Formula; System; Method; Hirshfeld charge q(Re) [e]; per-atom O Hirshfeld charge [e]; per-atom Cl Hirshfeld charge [e]
gaseous ReO2Cl2⁺; singlet, cation of: dichlorodioxorhenium; ωB97X-D3(BJ); 0.94; -0.11; 0.14